Simulation summary

zinc blende AsGa, Mg_Ga–V_As complex, charge +2, atom: Ga with 3 As at 2.39 to 2.40 Å, 3.0 Å from the defect by r2SCAN ΔSCF (remark: such values missed their lab check, which had only other elements; one k-point can split like atoms by about 0.3 eV) => core-level Ga 2p binding-energy shift (relative to the perfect crystal) 0.93 eV, initial-state part of the Ga 2p shift (relative to the perfect crystal) 1.05 eV, final-state (screening) part of the Ga 2p shift (relative to the perfect crystal) -0.12 eV
InGaZnO4 (P2/m), F on O's site next to W on In's site, with its cations ordered, on the In site with 6 O neighbours at a mean 2.19 Å and the O site with 1 Ga + 3 In neighbours at a mean 2.15 Å, net spin 1 μB at charge +3 and 2 μB at charge +2 by r2SCAN + one-dimensional multiphonon theory with HSE06 coupling (remark: the pair isn't bound at some charges; from an extrapolated curve; other routes probably dominate; such values missed their lab check badly, and real capture can be far faster) => direct multiphonon capture cross-section at 300 K (electron capture at charge +3) 7.1e-18 cm²
monoclinic HfO2 (P21/c, no. 14), Mg_Hf–Mg_Hf complex, net charge -2 e by r2SCAN (remark: such values missed their lab check) => initial-state O 1s binding-energy shift from the perfect crystal (one atom 1.2 Å from the defect's centre) -1.20 eV, initial-state O 1s binding-energy shift from the perfect crystal (one atom 1.9 Å from the defect's centre) 1.60 eV, initial-state O 1s binding-energy shift from the perfect crystal (one atom 2.4 Å from the defect's centre) -0.91 eV, initial-state O 1s binding-energy shift from the perfect crystal (one atom 2.7 Å from the defect's centre) -0.82 eV, initial-state O 1s binding-energy shift from the perfect crystal (one atom 2.9 Å from the defect's centre) -0.76 eV, initial-state O 1s binding-energy shift from the perfect crystal (one atom 3.0 Å from the defect's centre, the lower in value of 2 sorts there) -0.77 eV
sphalerite (SZn), In_Zn center by HSE06 => distance from the In atom to its nearest neighbour, S (charge +1) 2.44 Å, displacement of the In atom from the lattice site (charge +1) 0.02 Å, distance from the In atom to its nearest neighbour, S (charge 0) 2.56 Å, displacement of the In atom from the lattice site (charge 0) 0.20 Å, distance from the In atom to its nearest neighbour, S (charge -1) 2.61 Å, displacement of the In atom from the lattice site (charge -1) 1.05 Å
Janus monolayer of TaOClBr (NbOI2-type) with Cl facing up and Br facing down, structural relaxation initialized in a polar state by LDA (remark: not checked against measurements; it has no polar well) => lattice constant along the metal-oxygen chain axis 3.820 Å, lattice constant along the halogen-bridged axis 6.705 Å, thickness between its outer atomic planes 4.02 Å, metal dimerization (long minus short metal-metal distance across the halogen bridges) 0.875 Å, electrostatic potential step (vacuum above minus below) -0.423 V
M-phase (P21/c) ZrO2 (001) film with 6 layers of metal ions and vacuum on both sides, unpassivated slab, 2×1 in-plane supercell, 2 Sm in place of Zr and 1 missing O per 54 Å², dopants in the second cation plane by one-shot HSE06 on r2SCAN+rVV10 orbitals and geometries (remark: not checked against measurements; includes a lasting rearrangement of the host) => solution energy (taking up bixbyite Sm2O3 and giving off monoclinic ZrO2) -0.199 eV per Sm
α-cristobalite SiO2(101) with a single-silanol surface concentration of 4.9 × 10¹⁴ cm⁻², reaction O-Ga(NMe2)2* + NH3 → O-Ga(NH2)(NMe2)* + HNMe2 (co-reactant's ligand exchange; following O-H* + Ga(NMe2)3 → O-Ga(NMe2)2* + HNMe2; the grafted Ga is bonded to one O and one OH of the surface), computational cell spanning 1.63 nm^2 by RPBE//r2SCAN+rVV10 (remark: r2SCAN+rVV10 missed its lab check on barriers; a barrierless path may exist; a higher saddle may lie on the way; the saddle covers only a later part of the step; the saddle covers only part of the step) => reverse barrier (from the adsorbed products) 0.23 eV
theta-Al2O3, Si_Al center, charge 0, spin 1/2, on the Al site with 4 O at a mean 1.77 Å, about C1 symmetry, nucleus: Al with 4 O at 1.77 to 1.83 Å, 2.56 Å from the atom with the most spin by DD-PBE0 on HSE06 geometries (remark: this charge is never the stable one; the isotropic part lacks core polarization) => isotropic ²⁷Al hyperfine coupling a 141 MHz, axial ²⁷Al hyperfine coupling b (A∥ = a + 2b) 15.4 MHz
gaseous BCl2(hmds), name: (bis(trimethylsilyl)amino)dichloroborane by binary-encounter-Bethe (BEB) theory on Hartree-Fock orbitals with an ωB97M-V threshold (remark: not checked against measurements) => total electron-impact ionization cross section at 70 eV 32.0 Å², total electron-impact ionization cross section at 100 eV 31.0 Å², total electron-impact ionization cross section at 200 eV 24.3 Å², total electron-impact ionization cross section at 500 eV 14.1 Å², total electron-impact ionization cross section at 1000 eV 8.47 Å²
wurtzite GaN, W_i center, charge +2, spin 1, about Cs symmetry, nucleus: Ga with 4 N at 1.91 to 2.00 Å, 2.86 Å from the atom with the most spin by PBEsol on HSE06 geometries (remark: the sign means little, as η is near 1) => quadrupole coupling eQVzz/h of ⁶⁹Ga -22.9 MHz
intact Si–O bond near the interface of HfO2/SiO2 on Si0.75Ge0.25(001) strained to match Si, 1.7 Å into the amorphous SiO2 from interface 1, the upper (001) face of Si0.75Ge0.25 against SiO2, total charge 0, reaction: among the atoms of Si-O + H2, a step that breaks Hf-H and H-H and forms O-H and Si-H by r2SCAN+rVV10 + transition-state theory with a kT/h prefactor (remark: one path at one site in one model; a more direct path may be much lower; not checked against measurements) => log10 of the zero-point-corrected forward rate per second (at 125 °C) -25.0, log10 of the zero-point-corrected forward rate per second (at 400 °C) -9.3, log10 of the zero-point-corrected reverse rate per second (at 125 °C) 2.4, log10 of the zero-point-corrected reverse rate per second (at 400 °C) 6.9
W-for-Ni substitution at the coincidence-site-lattice interface of NiAl(110) with O-terminated α-quartz SiO2(0001), most open Ni site, solute density 1/1.74 nm⁻², coincidence cell 15:8, twist 30°, ε(SiO2) = 2.9%, 0.8% by r2SCAN (remark: not checked against measurements; an idealized interface, with no sites tried inside the SiO2; the partner has distorted) => segregation energy from a substitutional site in bulk NiAl (negative if bound) 0.12 eV
Cu(Me-amd) adsorbed on Al-terminated θ-CuAl2(001) precovered with 2.2 Me-amd per nm², 1.83 nm² cell, Me-amd: N,N'-dimethylacetamidinate by rev-vdW-DF2 (remark: the surface itself rearranges; it may split as it lands; the layer has a lower arrangement that the search missed) => net Bader charge on the adsorbate -1.79 e, work function change on adsorption -0.27 eV, highest harmonic wavenumber of the adsorbate 3055 cm-1
argutite (GeO2), N_O center, total spin moment of 0 μB in the +5 charge state and 1 μB in the +4 charge state, with a metastable structure in the +4 charge state by HSE06 (remark: it has rearranged away from the named sites; the same atoms are lower as another defect; an unsure charge correction; such barriers missed their lab check, and real ones can be far lower) => classical capture barrier from the configuration-coordinate curves (hole capture at charge +4) 0.16 eV
reaction Ti(N(CH3)2)2Cl2* + H* → Ti(N(CH3)2)Cl2* + HN(CH3)2* on Si/Ti-terminated C54-TiSi2(131) (axes a < b < c) by rev-vdW-DF2 => Ti-N distance in the transition state (breaking bond) 3.41 Å, N-H distance in the transition state (forming bond) 1.58 Å, magnitude of the transition state's imaginary frequency (rigid slab) 782 cm-1, net Bader charge on the adsorbate in the transition state -0.79 e, zero-point correction to the forward barrier -0.06 eV
diamond (C), As_C–C_i complex, charge 0, spin 1/2, about Cs symmetry, nucleus: C with 3 C at 1.33 to 1.45 Å and 1 As at 2.01 Å, part of the defect, 1.33 Å from the atom with the most spin by HSE06 (remark: its atoms moved far from the named sites) => isotropic ¹³C hyperfine coupling a -26.2 MHz, axial ¹³C hyperfine coupling b (A∥ = a + 2b) -2.15 MHz, net spin on the atom (in its Voronoi cell) 0.001 electrons, net s spin on the atom (in its PAW sphere) -0.004 electrons, net p spin on the atom (in its PAW sphere) -0.014 electrons
Hf(NH)I3* → HfI3* + NH* on Hf/N-terminated HfN(100) by RPBE//rev-vdW-DF2 (remark: no saddle was found on the path) => energy of the proposed path's top above the adsorbed reactant 2.40 eV
NiSi2(111)/α-quartz SiO2(0001) coincidence interface with Si and O terminations respectively, Ni on a Si site, 0.88 nm² per antisite atom, 7:4 surface unit cells, rotation angle 19.1°, misfit strains of 2.4% and 2.4% taken up by SiO2 by PBEsol (remark: not checked against measurements; an idealized interface, with no sites tried inside the SiO2; the partner has distorted) => segregation energy from a substitutional site in bulk NiSi2 (negative if bound) (most stable site) 0.62 eV
Ru(C2H5)Cp(CO)2 adsorbed on Ru(10-15) precovered with 4.1 C2H5 per nm², periodic surface cell of 1.69 square nanometres by r2SCAN+rVV10//rev-vdW-DF2 (remark: the same calculation in rev-vdW-DF2 missed its lab check on clean surfaces) => adsorption energy (negative if bound) -2.50 eV
reaction MoO2(acac)2* → MoO2(CH3C(O)CHC(CH2)O)(acac)* + H* on Mo(321) precovered with 5.4 CH3 per nm², 1.67 nm² cell, acac: acetylacetonate by rev-vdW-DF2 (remark: this method missed its lab check on clean surfaces' barriers; the layer rearranges into a higher form than its reference, and a lower one may exist; a stray imaginary mode, so a lower structure may lie near; the search may have missed a lower arrangement of the layer) => activation barrier from the adsorbed reactant 0.62 eV
heavily doped GaSb (F-43m) with 3.12% substitution of Sb by Te ([Te] = 5.5×10²⁰ cm⁻³), periodic dopant array, charge state q = 0, cell fixed to the undoped r2SCAN+rVV10 lattice, no SOC by TASK on r2SCAN geometries (remark: the same calculation in HSE06 missed its lab check) => rise of the absorption edge (undoped host with as many electrons in rigid bands) 0.606 eV, optical effective mass (undoped host with as many electrons in rigid bands) 0.176 m_e, unscreened plasma energy (undoped host with as many electrons in rigid bands) 2.08 eV
wurtzite ZnO (P63mc), Al on Zn's site next to Mg on Zn's site, charge +1, Cs symmetry, local vibrational mode: the 3rd highest of 9 by PBEsol at r2SCAN's lattice (remark: its lab check passed, but had no case like this) => harmonic wavenumber 661 cm-1
wurtzite AlN, Be_Al–Hf_Al complex, charge +1, C1 symmetry, atom: the defect's Be, with 3 N as neighbours by HSE06 at r2SCAN's lattice => single-atom (Einstein) wavenumber (stiffest axis, with all other atoms held) 702 cm-1
bare Cu(111) slab, C atom (bonded to H and 2 C; one of 2 alike) of intact adsorbed InCp, coverage = 1.14/nm2 by r2SCAN+rVV10 => bond length C-H 1.08 Å, bond length C-C 1.41 Å, height above the adsorbate-free surface's top heavy atom 3.8 Å
one Si atom on unsupported pristine monolayer WSe2 in the 1H phase by r2SCAN+rVV10 (remark: barely checked against measurements; a lower state that displaces an atom of the sheet isn't counted) => binding energy (at its deepest site, against the free atom, positive if bound) 1.21 eV
product complex (PC) for TaH3Cl2 + H2 → TaH4Cl + HCl (protolysis, gas phase), singlet state by PBE0-D3(BJ)//ωB97X-D3(BJ) (remark: not checked against measurements) => enthalpy at 298 K relative to the separated reactants 155.8 kJ/mol
diamond cubic Si (Fd-3m, no. 227), Zn_Si–Na_i complex, charge 0, spin 1/2, about Cs symmetry, nucleus: Si with 4 Si at 2.35 to 2.36 Å, 6.05 Å from the atom with the most spin, mean of 2 alike by HSE06 (remark: probably depends on the cell's size; the isotropic part lacks core polarization) => isotropic ²⁹Si hyperfine coupling a -7.04 MHz, axial ²⁹Si hyperfine coupling b (A∥ = a + 2b) -3.67 MHz
bare W(110) slab, surface W atom (bonded to 10 W, and to C and W of the adsorbate; level with the adsorbate-free surface's top heavy atom) beside the adsorbed product of the step W(CO)5* → W(CO)4* + CO* (earlier: W(CO)6 dissociates at its bond to CO), coverage = 0.88/nm2 by RPBE ΔSCF on r2SCAN+rVV10 geometries (remark: its lab check passed, but had no case like this; the product may have lower forms) => core-level W 4f7/2 binding energy (from the Fermi level, calibrated to one measured line) 31.04 eV, core-level W 4f7/2 binding-energy shift (relative to the substrate's own line) -0.35 eV
a-InGaZnO (In:Ga:Zn = 1:2:1), Zn atom (with a share of the trapped electrons; neighbours O at 1.92, 2.07 and 2.34 Å; nearest metal In at 2.53 Å; 4.04 Å from the defect) at interstitial H (charge -1; as a hydroxyl; nearest metals Zn at 2.3 Å, Zn at 2.4 Å, Ga at 2.6 Å, Zn at 2.8 Å and Ga at 3.1 Å) by r2SCAN (remark: such values missed their lab check; a learned potential made the glass; metals trap two of the electrons, and in HSE06 such forms are almost never as stable as charge +1) => quadrupole coupling C_Q of ⁶⁷Zn 30.1 MHz, field-gradient asymmetry η 0.85
SiHI2* on Ni/Si-terminated NiSi(111) bearing 1.9 pre-adsorbed N,N′-dimethylacetamidinate (Me-amd) ligands per nm², 1.54 nm² cell, Me-amd: N,N'-dimethylacetamidinate by optB88-vdW//rev-vdW-DF2 (remark: the same calculation in rev-vdW-DF2 missed its lab check on clean surfaces; the layer rearranges into a higher form than its reference, and a lower one may exist; an adsorbed state may be short-lived; the search may have missed a lower arrangement of the layer; the clean surface's cell may differ in width) => change in adsorption energy from the clean surface (positive if weaker) -0.02 eV
excess Rh atom in non-crystalline GeS2, charge state +2, EF at midgap, averaged over the lowest-energy site of each cell by r2SCAN (remark: not checked against measurements; a learned potential made the glass; the guest binds to a flaw of the glass in some cells; an electronic state is unsure; charge or spin leaves the guest in some cells; the glass settled further in some cells) => solution energy (against bulk Rh) 1.42 eV, solution energy (against a free Rh atom) -3.98 eV
an extra V atom in amorphous Ta50N32O18, relaxed from the largest voids, mean over sites by PBEsol on r2SCAN geometries (remark: not checked against measurements; a learned potential made the glass; an estimate, as the glass settled further at some sites) => solution energy (against bulk V) -0.10 eV